First-principles data

* TeO$_{3}$ in R$\bar{3}$c, #167, at a pressure of 6 GPa: r²SCAN shear modulus (Hill average) 125.3 GPa, Young's modulus (Hill average) 292.0 GPa, elastic constant C11 271.9 GPa, elastic constant C12 5.05 GPa, elastic constant C13 120.3 GPa, elastic constant C33 345.4 GPa
* Ca$_{4}$Zr$_{3}$PbO$_{12}$ in Im$\bar{3}$m, #229: PBEsol shear modulus (Hill average) 76.27 GPa, Young's modulus (Hill average) 197.1 GPa, elastic constant C11 320.8 GPa, elastic constant C12 76.57 GPa, elastic constant C44 55.12 GPa
* Lu2C3N6 in C2/m: PBEsol shear modulus (Hill average) 51.20 GPa, Young's modulus (Hill average) 134.0 GPa, Poisson's ratio (Hill average) 0.309, longitudinal speed of sound in a polycrystal 5.563 km/s, transverse speed of sound in a polycrystal 2.925 km/s
* Nb$_{4}$Ru in R$\bar{3}$m, #166: PET-OMat-S (machine-learned potential) shear modulus (Hill average) 62.89 GPa, Young's modulus (Hill average) 170.4 GPa, elastic constant C11 273.1 GPa, elastic constant C12 148.2 GPa, elastic constant C13 163.9 GPa, elastic constant C33 260.7 GPa
* TaIrCoNi in I$\bar{4}$m2, #119: MACE-MPA-0 (machine-learned potential) shear modulus (Hill average) 105.6 GPa, Young's modulus (Hill average) 277.1 GPa, elastic constant C11 338.1 GPa, elastic constant C12 208.7 GPa, elastic constant C13 190.6 GPa, elastic constant C33 359.1 GPa
* Mg$_{3}$Pd$_{6}$Ag$_{2}$Au in C2/m, #12: EAM (force field) (remark: doubtful: it relaxed to a cell whose proportions differ from the given one's by over 8%) shear modulus (Hill average) 29.95 GPa, Young's modulus (Hill average) 82.60 GPa, highest zone-centre vibration of the computed cell 336.2 cm⁻¹, Poisson's ratio (Hill average) 0.379, longitudinal speed of sound in a polycrystal 4.055 km/s, transverse speed of sound in a polycrystal 1.790 km/s
* HgGa$_{2}$Se$_{2}$ in R$\bar{3}$m, #166: PET-OMAD-S (machine-learned potential) (remark: doubtful: it relaxed to a cell whose proportions differ from the given one's by over 8%) shear modulus (Hill average) 10.89 GPa, Young's modulus (Hill average) 27.56 GPa, elastic constant C11 63.70 GPa, elastic constant C12 17.97 GPa, elastic constant C13 6.15 GPa, elastic constant C33 20.05 GPa
* InGa$_{4}$As$_{2}$Sb$_{3}$ in R3m, #160: PET-OMat-S (machine-learned potential) shear modulus (Hill average) 28.31 GPa, Young's modulus (Hill average) 70.77 GPa, elastic constant C11 89.87 GPa, elastic constant C12 28.93 GPa, elastic constant C13 22.46 GPa, elastic constant C33 97.19 GPa
* Al2NP in Pmn21: PET-OMAD-S (machine-learned potential) shear modulus (Hill average) 54.29 GPa, Young's modulus (Hill average) 141.1 GPa, Poisson's ratio (Hill average) 0.299, Vickers hardness (empirical estimate) 8.198 GPa, longitudinal speed of sound in a polycrystal 8.201 km/s, transverse speed of sound in a polycrystal 4.388 km/s
* YLu$_{3}$Co$_{4}$ in Cm, #8: SevenNet-l3i5 (machine-learned potential) (remark: doubtful: it relaxed to a cell whose proportions differ from the given one's by over 8%) shear modulus (Hill average) 16.44 GPa, Young's modulus (Hill average) 45.80 GPa, highest zone-centre vibration of the computed cell 190.9 cm⁻¹, energy of mixing from YCo and LuCo in the Cmcm structure 3.598 meV/atom, Poisson's ratio (Hill average) 0.393, longitudinal speed of sound in a polycrystal 3.152 km/s
* IrRhCuGa in F$\bar{4}$3m, #216: PET-OMAD-S (machine-learned potential) shear modulus (Hill average) 87.87 GPa, Young's modulus (Hill average) 232.7 GPa, elastic constant C11 288.9 GPa, elastic constant C12 185.6 GPa, elastic constant C44 125.4 GPa, Poisson's ratio (Hill average) 0.324
* In$_{4}$GaAlP$_{2}$As$_{4}$ in P1, #1: MACE-MPA-0 (machine-learned potential) shear modulus (Hill average) 27.13 GPa, Young's modulus (Hill average) 70.79 GPa, highest zone-centre vibration of the computed cell 354.9 cm⁻¹, energy of mixing from Ga5AlP2As4 and In5AlP2As4 in the R3 structure 9.376 meV/atom, Poisson's ratio (Hill average) 0.305, Vickers hardness (empirical estimate) 4.097 GPa